Computed values

[scalar-relativistic r²SCAN] O–P pair (neutral atoms, isolated), lowest-energy state found, zero impact parameter, as a function of c.m. collision energy (remark: not checked against measurements): closest-approach distance at 1 eV = 1.142 Å, closest-approach distance at 3 eV = 1.112 Å, closest-approach distance at 10 eV = 1.037 Å, closest-approach distance at 30 eV = 0.918 Å, closest-approach distance at 100 eV = 0.737 Å, closest-approach distance at 300 eV = 0.513 Å
[scalar-relativistic PBE0] an isolated pair of neutral Kr and W atoms, lowest electronic state found, head-on collision, by centre-of-mass energy (remark: not checked against measurements): closest-approach distance at 300 eV = 0.932 Å, closest-approach distance at 1000 eV = 0.686 Å, closest-approach distance at 3000 eV = 0.507 Å
[scalar-relativistic r²SCAN] an isolated pair of neutral B and Hg atoms, lowest electronic state found, head-on collision, by centre-of-mass energy (remark: not checked against measurements): closest-approach distance at 1000 eV = 0.4311 Å, closest-approach distance at 3000 eV = 0.2816 Å
[scalar-relativistic ωB97M-V] C–K pair (neutral atoms, isolated), lowest-energy state found, zero impact parameter, as a function of c.m. collision energy (remark: not checked against measurements): closest-approach distance at 1 eV = 1.739 Å, closest-approach distance at 3 eV = 1.531 Å, closest-approach distance at 10 eV = 1.217 Å, closest-approach distance at 30 eV = 0.974 Å, closest-approach distance at 100 eV = 0.740 Å, closest-approach distance at 300 eV = 0.518 Å
[scalar-relativistic CCSD(T)] Ar–Tl pair (neutral atoms, isolated), lowest-energy state found, zero impact parameter, as a function of c.m. collision energy (remark: not checked against measurements; lacks spin-orbit coupling, which matters here): closest-approach distance at 1 eV = 2.457 Å, closest-approach distance at 3 eV = 2.141 Å, closest-approach distance at 10 eV = 1.785 Å, closest-approach distance at 30 eV = 1.469 Å, closest-approach distance at 100 eV = 1.140 Å
[scalar-relativistic Hartree-Fock] Mn–Ga pair (neutral atoms, isolated), lowest-energy state found, zero impact parameter, as a function of c.m. collision energy (remark: not checked against measurements): closest-approach distance at 3000 eV = 0.378 Å
[scalar-relativistic CCSD(T)] Li–Ta pair (neutral atoms, isolated), lowest-energy state found, zero impact parameter, as a function of c.m. collision energy (remark: not checked against measurements): closest-approach distance at 300 eV = 0.530 Å, closest-approach distance at 1000 eV = 0.3467 Å, closest-approach distance at 3000 eV = 0.2181 Å
[scalar-relativistic Hartree-Fock] P–Bi pair (neutral atoms, isolated), lowest-energy state found, zero impact parameter, as a function of c.m. collision energy (remark: not checked against measurements; lacks spin-orbit coupling, which matters here): closest-approach distance at 1 eV = 2.019 Å, closest-approach distance at 3 eV = 1.883 Å, closest-approach distance at 10 eV = 1.666 Å, closest-approach distance at 30 eV = 1.421 Å, closest-approach distance at 100 eV = 1.113 Å
[scalar-relativistic ωB97M-V] Kr–Te pair (neutral atoms, isolated), lowest-energy state found, zero impact parameter, as a function of c.m. collision energy (remark: not checked against measurements): closest-approach distance at 1000 eV = 0.689 Å, closest-approach distance at 3000 eV = 0.4832 Å
[scalar-relativistic PBE0] Mo–In pair (neutral atoms, isolated), lowest-energy state found, zero impact parameter, as a function of c.m. collision energy (remark: not checked against measurements): closest-approach distance at 1000 eV = 0.699 Å, closest-approach distance at 3000 eV = 0.4979 Å
[scalar-relativistic PBE0] an isolated pair of neutral Ge and Au atoms, lowest electronic state found, head-on collision, by centre-of-mass energy (remark: not checked against measurements): closest-approach distance at 1000 eV = 0.678 Å, closest-approach distance at 3000 eV = 0.501 Å
[scalar-relativistic MP2] O–Ni pair (neutral atoms, isolated), lowest-energy state found, zero impact parameter, as a function of c.m. collision energy (remark: not checked against measurements): closest-approach distance at 1000 eV = 0.3828 Å, closest-approach distance at 3000 eV = 0.2392 Å
[scalar-relativistic CCSD(T)] Ne–Lu pair (neutral atoms, isolated), lowest-energy state found, zero impact parameter, as a function of c.m. collision energy (remark: not checked against measurements): closest-approach distance at 1 eV = 2.071 Å, closest-approach distance at 3 eV = 1.760 Å, closest-approach distance at 10 eV = 1.476 Å, closest-approach distance at 30 eV = 1.220 Å, closest-approach distance at 300 eV = 0.710 Å, closest-approach distance at 1000 eV = 0.505 Å
[scalar-relativistic ωB97M-V] Br–Hg pair (neutral atoms, isolated), lowest-energy state found, zero impact parameter, as a function of c.m. collision energy (remark: not checked against measurements): closest-approach distance at 1000 eV = 0.705 Å, closest-approach distance at 3000 eV = 0.515 Å
[scalar-relativistic MP2] Ca–Ga pair (neutral atoms, isolated), lowest-energy state found, zero impact parameter, as a function of c.m. collision energy (remark: not checked against measurements): closest-approach distance at 1000 eV = 0.521 Å, closest-approach distance at 3000 eV = 0.3529 Å
[scalar-relativistic MP2] Mo–Pt pair (neutral atoms, isolated), lowest-energy state found, zero impact parameter, as a function of c.m. collision energy (remark: not checked against measurements): closest-approach distance at 300 eV = 0.958 Å, closest-approach distance at 1000 eV = 0.727 Å, closest-approach distance at 3000 eV = 0.533 Å
[scalar-relativistic ωB97M-V] Nb–Sb pair (neutral atoms, isolated), lowest-energy state found, zero impact parameter, as a function of c.m. collision energy (remark: not checked against measurements): closest-approach distance at 1000 eV = 0.703 Å, closest-approach distance at 3000 eV = 0.500 Å
[scalar-relativistic PBE0] an isolated pair of neutral O and Sn atoms, lowest electronic state found, head-on collision, by centre-of-mass energy (remark: not checked against measurements): closest-approach distance at 1000 eV = 0.467 Å, closest-approach distance at 3000 eV = 0.3013 Å
[scalar-relativistic PBE0] an isolated pair of neutral B and Mo atoms, lowest electronic state found, head-on collision, by centre-of-mass energy (remark: not checked against measurements): closest-approach distance at 1 eV = 1.425 Å, closest-approach distance at 3 eV = 1.350 Å, closest-approach distance at 10 eV = 1.205 Å, closest-approach distance at 30 eV = 1.016 Å, closest-approach distance at 100 eV = 0.790 Å, closest-approach distance at 300 eV = 0.578 Å
[scalar-relativistic MP2] As–Zr pair (neutral atoms, isolated), lowest-energy state found, zero impact parameter, as a function of c.m. collision energy (remark: not checked against measurements): closest-approach distance at 1000 eV = 0.619 Å, closest-approach distance at 3000 eV = 0.440 Å
[scalar-relativistic LDA] O–I pair (neutral atoms, isolated), lowest-energy state found, zero impact parameter, as a function of c.m. collision energy (remark: not checked against measurements): closest-approach distance at 1000 eV = 0.4729 Å, closest-approach distance at 3000 eV = 0.3067 Å
[scalar-relativistic r²SCAN] Al–Mo pair (neutral atoms, isolated), lowest-energy state found, zero impact parameter, as a function of c.m. collision energy (remark: not checked against measurements): closest-approach distance at 1000 eV = 0.511 Å, closest-approach distance at 3000 eV = 0.3393 Å
[scalar-relativistic ωB97M-V] homonuclear pair of neutral nickel atoms in isolation, lowest-energy state found, zero impact parameter, as a function of c.m. collision energy (remark: not checked against measurements): closest-approach distance at 1000 eV = 0.527 Å, closest-approach distance at 3000 eV = 0.377 Å
[scalar-relativistic MP2] H–Nb pair (neutral atoms, isolated), lowest-energy state found, zero impact parameter, as a function of c.m. collision energy (remark: not checked against measurements): closest-approach distance at 1 eV = 1.211 Å, closest-approach distance at 3 eV = 1.123 Å, closest-approach distance at 10 eV = 0.949 Å, closest-approach distance at 30 eV = 0.743 Å, closest-approach distance at 100 eV = 0.519 Å, closest-approach distance at 300 eV = 0.3342 Å
[scalar-relativistic r²SCAN] Kr–In pair (neutral atoms, isolated), lowest-energy state found, zero impact parameter, as a function of c.m. collision energy (remark: not checked against measurements): closest-approach distance at 1 eV = 2.486 Å, closest-approach distance at 3 eV = 2.172 Å, closest-approach distance at 10 eV = 1.820 Å, closest-approach distance at 30 eV = 1.507 Å, closest-approach distance at 100 eV = 1.181 Å, closest-approach distance at 300 eV = 0.923 Å
[scalar-relativistic ωB97M-V] an isolated pair of neutral Li and Os atoms, lowest electronic state found, head-on collision, by centre-of-mass energy (remark: not checked against measurements; lacks spin-orbit coupling, which matters here): closest-approach distance at 1 eV = 1.623 Å, closest-approach distance at 3 eV = 1.469 Å, closest-approach distance at 10 eV = 1.218 Å, closest-approach distance at 30 eV = 0.980 Å, closest-approach distance at 100 eV = 0.738 Å
[scalar-relativistic ωB97M-V] Fe–Kr pair (neutral atoms, isolated), lowest-energy state found, zero impact parameter, as a function of c.m. collision energy (remark: not checked against measurements): closest-approach distance at 1000 eV = 0.573 Å, closest-approach distance at 3000 eV = 0.3965 Å
[scalar-relativistic LDA] an isolated pair of neutral Be and S atoms, lowest electronic state found, head-on collision, by centre-of-mass energy (remark: not checked against measurements): closest-approach distance at 1 eV = 1.290 Å, closest-approach distance at 3 eV = 1.238 Å, closest-approach distance at 10 eV = 1.114 Å, closest-approach distance at 30 eV = 0.912 Å, closest-approach distance at 100 eV = 0.628 Å, closest-approach distance at 300 eV = 0.4313 Å
[scalar-relativistic LDA] Be–Sn pair (neutral atoms, isolated), lowest-energy state found, zero impact parameter, as a function of c.m. collision energy (remark: not checked against measurements): closest-approach distance at 1000 eV = 0.368 Å, closest-approach distance at 3000 eV = 0.2297 Å
[scalar-relativistic Hartree-Fock] Cu–Mo pair (neutral atoms, isolated), lowest-energy state found, zero impact parameter, as a function of c.m. collision energy (remark: not checked against measurements): closest-approach distance at 3000 eV = 0.4284 Å
[scalar-relativistic CCSD(T)] an isolated pair of neutral Ti and Sr atoms, lowest electronic state found, head-on collision, by centre-of-mass energy (remark: not checked against measurements): closest-approach distance at 10 eV = 1.663 Å, closest-approach distance at 30 eV = 1.368 Å, closest-approach distance at 100 eV = 1.066 Å, closest-approach distance at 300 eV = 0.815 Å, closest-approach distance at 1000 eV = 0.566 Å
[scalar-relativistic r²SCAN] Kr–Sb pair (neutral atoms, isolated), lowest-energy state found, zero impact parameter, as a function of c.m. collision energy (remark: not checked against measurements): closest-approach distance at 1000 eV = 0.685 Å, closest-approach distance at 3000 eV = 0.4809 Å